{"compound": "low-density a-InGaZnO₄ (ρ = 5.24 g/cm³)", "system": "O atom (bonded to 3 In; 3.98 Å from the defect) at interstitial H (charge -1; as H on metal; nearest metals Ga at 1.6 Å, In at 2.7 Å, Ga at 2.7 Å, Ga at 2.9 Å and Zn at 2.9 Å)", "method": "HSE06 on r2SCAN geometries", "remark": "such values missed their lab check; a learned potential made the glass; usually not the lowest form at this charge", "¹⁷O quadrupolar coupling constant C_Q [MHz]": 5.40}